First-principles data

At the DFT-LDA level, MoOS (P4/nmm) (same cell size and shape as ZrOS) shows an average DOS within approximately ±0.2 eV of the Fermi level of 1.161 states/eV per atom.
At the DFT (PBEsol) level, dhcp palladium (P63/mmc) shows an average DOS within approximately ±0.2 eV of the Fermi level of 2.166 states/eV per atom.
According to DFT-LDA, Ge2SbGaTe5 (P3m1) (biaxially strained by +1.6% in the (0001) plane) (remark: doubtful) has an average DOS within approximately ±0.2 eV of the Fermi level of 0.256 states/eV per atom.
At the r2SCAN meta-GGA level, Li (Fm-3m) shows an average DOS within approximately ±0.2 eV of the Fermi level of 0.461 states/eV per atom and an average band velocity magnitude at E_F of 8.727 10⁵ m/s.
At the r2SCAN+D3(BJ) level, HfPtSe2Te2 (P2/m) (at 2 GPa) shows an average DOS within approximately ±0.2 eV of the Fermi level of 0.196 states/eV per atom.
According to r2SCAN meta-GGA, WSiC2 (P63mc) (biaxially strained by -1% in the (0001) plane) has an average DOS within approximately ±0.2 eV of the Fermi level of 0.354 states/eV per atom.
At the DFT (PBE) level, Cr3TiSi4 (R3) shows an average DOS within approximately ±0.2 eV of the Fermi level of 0.710 states/eV per atom.
According to DFT (PBEsol), GaBSb2 (P3m1) has an average DOS within approximately ±0.2 eV of the Fermi level of 0.100 states/eV per atom.
At the r2SCAN meta-GGA level, W2Ni (Fm-3m) shows an average DOS within approximately ±0.2 eV of the Fermi level of 1.155 states/eV per atom and an average band velocity magnitude at E_F of 4.057 10⁵ m/s.
At the DFT (PBE) level, Pd2InSb (P21) (at 4 GPa) (remark: doubtful) shows an average DOS within approximately ±0.2 eV of the Fermi level of 0.283 states/eV per atom.
According to DFT (PBEsol), Ti5C2N3 (C2/m) (+0.5% biaxial strain in the (001) plane) has an average DOS within approximately ±0.2 eV of the Fermi level of 0.341 states/eV per atom, an E(ε) − E(0) of 0.733 meV atom⁻¹ and an average in-plane stress (tensile positive) of 3.208 GPa.
According to LDA (VWN), ThAu (Cmcm) (on the lattice of ThRh) has an average DOS within approximately ±0.2 eV of the Fermi level of 0.896 states/eV per atom and an average band velocity magnitude at E_F of 4.079 10⁵ m/s.
At the r2SCAN meta-GGA level, CoCuAl5 (Cm) (uniaxially strained by +2.4% along [010]) shows an average DOS within approximately ±0.2 eV of the Fermi level of 0.342 states/eV per atom, an E(ε) − E(0) of 5.391 meV atom⁻¹ and a uniaxial stress σ (positive in tension) of 4.934 GPa.
According to DFT (PBEsol), CrReS6 (P4/m) (at 5 GPa) has an average DOS within approximately ±0.2 eV of the Fermi level of 0.430 states/eV per atom.
At the DFT-LDA level, NiZnSn2 (P-3m1) shows an average DOS within approximately ±0.2 eV of the Fermi level of 0.370 states/eV per atom, an average band velocity magnitude at E_F of 9.125 10⁵ m/s, a Hill shear modulus of 42.18 GPa, a Hill-averaged Young's modulus of 110.3 GPa, a C11 of 145.9 GPa and a C12 of 77.80 GPa.
According to DFT (PBE), TiWAg2S4 (P3m1) (at 1 GPa) has an average DOS within approximately ±0.2 eV of the Fermi level of 0.395 states/eV per atom, an electron spin polarization in an energy window around E_F of 10.09 % and a maximum site-projected spin moment of 0.252 μB.
According to DFT (PBEsol), TiHfCN (P4/mmm) has an average DOS within approximately ±0.2 eV of the Fermi level of 0.282 states/eV per atom and an average band velocity magnitude at E_F of 6.898 10⁵ m/s.
At the SCAN level, Pb2RuNbO6 (P4/mmm) shows an average DOS within approximately ±0.2 eV of the Fermi level of 0.477 states/eV per atom and a maximum site-projected spin moment of 0.000 μB.
At the r2SCAN+D3(BJ) level, BaIn2Al2 (Imm2) (biaxially strained by +3.6% in the (001) plane) shows an average DOS within approximately ±0.2 eV of the Fermi level of 0.315 states/eV per atom.
According to DFT-LDA, Sr4Ga2PN (Amm2) has an average DOS within approximately ±0.2 eV of the Fermi level of 0.465 states/eV per atom.
According to DFT (PBE), ScGaP2 (R-3m) has an average DOS within approximately ±0.2 eV of the Fermi level of 0.289 states/eV per atom and an average band velocity magnitude at E_F of 5.021 10⁵ m/s.
At the r2SCAN meta-GGA level, FeCoPt2 (I-4m2) (same cell size and shape as FeCoNi2) shows an average DOS within approximately ±0.2 eV of the Fermi level of 0.561 states/eV per atom, an average band velocity magnitude at E_F of 3.812 10⁵ m/s, an electron spin polarization in an energy window around E_F of -29.60 % and a maximum site-projected spin moment of 2.885 μB.
According to PBE+D3(BJ), PtSSe (C2/m) (remark: doubtful) has an average DOS within approximately ±0.2 eV of the Fermi level of 0.137 states/eV per atom.
According to LAK, PdNiGe2 (Pmn21) (biaxially strained by -1.6% in the (010) plane) has an average DOS within approximately ±0.2 eV of the Fermi level of 0.279 states/eV per atom, an E(ε) − E(0) of 3.637 meV atom⁻¹ and an average in-plane stress (tensile positive) of -2.224 GPa.
At the DFT (PBE) level, NbSiC2 (P3m1) (+1.5% uniaxial strain along [1-100]) shows an average DOS within approximately ±0.2 eV of the Fermi level of 0.223 states/eV per atom.
When RuAl (Pm-3m) at ambient pressure is measured, the melting point is 2050 °C, or 2323 K. According to r2SCAN meta-GGA, B2 ruthenium aluminide (at 3 GPa) has an average DOS within approximately ±0.2 eV of the Fermi level of 0.743 states/eV per atom, an average band velocity magnitude at E_F of 5.904 10⁵ m/s and a temperature of fusion (T_fus) of 2769 K.
At the DFT (PBEsol) level, RuCoNi (P21/m) (+1% biaxial strain in the (100) plane) shows an average DOS within approximately ±0.2 eV of the Fermi level of 1.443 states/eV per atom, an electron spin polarization in an energy window around E_F of -16.63 %, a maximum site-projected spin moment of 1.125 μB, an E(ε) − E(0) of 3.383 meV atom⁻¹ and an average in-plane stress (tensile positive) of 4.705 GPa.
Experimentally, FePd (CuAuI type, P4/mmm) has an ordered moment of 2.85 μB (for Fe). According to r2SCAN+rVV10, iron palladium (R-3m) has an average DOS within approximately ±0.2 eV of the Fermi level of 0.852 states/eV per atom, an average band velocity magnitude at E_F of 3.970 10⁵ m/s, an electron spin polarization in an energy window around E_F of -68.28 % and a maximum site-projected spin moment of 3.157 μB.
According to revPBE, TiW (Pm-3m) (biaxially strained by +0.5% in the (001) plane) has an average DOS within approximately ±0.2 eV of the Fermi level of 1.625 states/eV per atom and an average band velocity magnitude at E_F of 4.558 10⁵ m/s.
According to WC, titanium (Fm-3m) has an average DOS within approximately ±0.2 eV of the Fermi level of 1.651 states/eV per atom, an average band velocity magnitude at E_F of 3.562 10⁵ m/s and an E − E_hcp of 55.98 meV atom⁻¹.
At the DFT (PBE) level, Au2GaSn2Sb (P-4m2) (remark: doubtful) shows an average DOS within approximately ±0.2 eV of the Fermi level of 0.490 states/eV per atom.
According to LAK, TiTaCSi (R3m) (at 6 GPa) has an average DOS within approximately ±0.2 eV of the Fermi level of 0.507 states/eV per atom and an average band velocity magnitude at E_F of 5.002 10⁵ m/s.